Within r2SCAN+rVV10, As2Br2Na3P (Fmm2, no. 42) is found to have an electron band mass of 1.26 m₀.
AlIn2Ga3As6 (aluminum indium gallium arsenide) (P31m, no. 157) (shear strain of +4.5% between the [11-20] and [0001] directions) was studied in DFT-PBEsol, where its average nearest-neighbor distance ⟨dNN⟩ equals 2.474 Å, its minimum first-shell coordination distance d_min of Ga equals 2.459 Å and its largest Ga–ligand distance in the first coordination shell equals 2.501 Å.
Within MACE-MPA-0+D3(BJ) (machine-learned potential), ordered Hf0.5Zr0.5Cl4 (P2, no. 3) (+2% (100) biaxial strain, out-of-plane dimension fixed) is found to have an E(ε) − E(0) of 1.767 meV per atom and an average in-plane stress (tensile positive) of 0.450 GPa.
Within DFT-PBEsol, AgGaOS (P3m1, no. 156) (under 2.5 GPa pressure) (remark: doubtful) is found to have an average Fermi velocity of 2.731 10⁵ m/s.